gaseous PtCl2(CO)⁻, doublet, anion of: carbonyldichloroplatinum
functional: ωB97X-D3(BJ)
shortest Pt-Cl distance (center to ligand): 2.322 Å
longest Pt-Cl distance (center to ligand): 2.422 Å
Pt-C distance: 1.826 Å
smallest C-Pt-Cl angle: 94 degrees
largest C-Pt-Cl angle: 165 degrees
Cl-Pt-Cl angle: 102 degrees

gaseous PtCl2(CO)2⁻, doublet, anion of: dicarbonyldichloroplatinum
functional: ωB97X-D3(BJ)
shortest Pt-Cl distance (center to ligand): 2.350 Å
longest Pt-Cl distance (center to ligand): 2.435 Å
shortest Pt-C distance (center to ligand): 1.853 Å
longest Pt-C distance (center to ligand): 2.008 Å
C-Pt-C angle: 94 degrees
smallest C-Pt-Cl angle: 87 degrees